Compound, Symmetry, Method, Result
AgAc4O7, C2/m, r2SCAN, permittivity at 633 nm (ε1) 4.5; permittivity at 633 nm (ε2) 0.44
LaAu4Ga2Al, R-3m, r2SCAN, colour CIELAB (L*) 83; colour CIELAB (a*) 0.00; colour CIELAB (b*) 3; colour CIELAB (C*) 3